Crystal	Case	Functional	Remark	Total Bader charge of the atoms that came from the gas (with the products adsorbed) [e]
β-Si₃N₄(0001) with NH₂ and NH coverages of 6.0 and 6.0 nm⁻²	etch step (*N)2(*NH)SiCl + Cl2(g) → (*N)(*NH)SiCl2 + *NCl (Cl2 breaking the Si-N back bond (to *N)), 1.50 nm² cell	r2SCAN+rVV10	charges from the smooth valence density	-0.80